1. tetragonal BaO3Ti [No. 99], Co(i) defect: HSE06 hybrid DFT (remark: the perfect host is probably unstable at 0 K; this charge state isn't settled) nearest-neighbour Co–O distance, charge state +5 1.76 Å, nearest-neighbour Co–O distance, charge state +3 1.81 Å, nearest-neighbour Co–O distance, charge state +2 1.85 Å, nearest-neighbour Co–O distance, charge state +1 1.94 Å
2. the gas-phase dissociation NEt⁻ → H2CN + CH3⁻, parent molecule: ethylnitrene: ωB97M-V//ωB97X-D3(BJ) (remark: not checked against measurements) ΔE_diss(0 K) 1.13 eV
3. baddeleyite (O2Zr), C(O) defect, charge +1, spin 1/2, on the O site with 3 Zr at a mean 2.09 Å, about C1 symmetry, nucleus: C with 1 O at 1.38 Å and 3 Zr at 2.28 to 2.50 Å, part of the defect and with the most spin: r2SCAN on HSE06 geometries (remark: this charge is never the stable one) Voronoi atomic spin population ρ 0.621 electrons
4. O vacancy with added H near the HfO2/Si(001) interface, 0.3 Å into the amorphous HfO2 from interface 1, the upper (001) face of Si against HfO2: r2SCAN meta-GGA (remark: one site in one model; the passivant doesn't stay bonded at the defect; includes a wider rearrangement of the stack; its depth differs with its charge; the same calculation in HSE06 missed its lab check) defect level (+3/+1) above E_V of silicon 0.57 eV
5. second transition state in the aqueous cleavage of the Si-N bond of Si(NH2)(OH)2-NH2 (a cluster model of silicon nitride) by F⁻, 3 further explicit waters, etchant at 1 mol/L, associative path; at this point: H transfer: ωB97M-V/SMD//B3LYP-D4 Wiberg index of the scissile Si–N bond to the leaving group 0.53, IAO charge on the central Si atom 1.84 e, IAO partial charge of the leaving nitrogen atom -0.90 e
6. breaking of the Si-Ge bond in a cluster model of SiGe, SiH(SiH3)2-GeH3, on reaction with OH⁻ in the aqueous phase, 3 further explicit waters, etchant at 1 mol/L, an alternative to the lowest path found, direct path with no adduct: LC-ωPBE-D3(BJ)/SMD//B3LYP-D4 (remark: this method missed its lab check; ωB97M-V's barriers for Ge and SiGe are far above those from measured etch rates) Gibbs free energy barrier at 25 °C (largest rise from the reactants or any preceding minimum) 70.5 kJ/mol
7. monoclinic Al7BN8 [No. 8], vanadium substituting for Al, an ordered alloy, on the 4b site with 4 N neighbours at a mean 1.90 Å, in the growth that favours it most, with chemical potentials relative to the elements of -1.68 eV for V and -2.23 eV for Al: r2SCAN with HSE06 band edges (remark: the host itself is unstable; the chemical potentials are unsure; not checked against measurements) formation energy (charge +2, Fermi level at VBM) -3.56 eV, formation energy (charge +1, Fermi level at VBM) -1.28 eV, formation energy (charge 0, Fermi level at VBM) 1.31 eV, formation energy (charge -1, Fermi level at VBM) 5.52 eV, formation energy (charge -2, Fermi level at VBM) 10.34 eV, formation energy for E_F in the middle of the band gap 1.26 eV
8. amorphous In-Ga-Zn-O (In:Ga:Zn = 1:4:1), Ga atom (bonded to 4 O at 1.86 to 1.90 Å) (the lower in coupling of 2 such), defect-free, quenched sample 1: r2SCAN with semicore states (remark: such values missed their lab check; a learned potential made the glass) nuclear quadrupole coupling constant C_Q of ⁷¹Ga -10.3 MHz